First-principles data

At the r²SCAN level, N6OP4 (Pc, No. 7) shows a shortest P–N bond length of 1.52 Å and a shortest P–O bond length of 1.58 Å.

At the r²SCAN level, Mg11Y3 (Immm, No. 71) shows a reflectance dip wavelength of 660 nm and a reflectance at the local minimum of the reflection spectrum of 58 %.

According to r2SCAN+rVV10, Al2MnTe6Tl3 (C2/m, No. 12) has a 5s orbital population per Te atom (occupied states) of 1.7, an occupied Te 5s band centre relative to E_F of -11.15 eV, a 5p orbital population per Te atom (occupied states) of 4.4 and an occupied Te 5p band centre relative to E_F of -2.63 eV.

According to r²SCAN, TlAgO(SeO4) (C2/c) has a conduction-band effective mass at 4° from the c axis of 0.31 m_0, a m_e* along b of 0.36 m_0 and an electron effective mass at 4° from the normal to the bc plane of 0.46 m_0.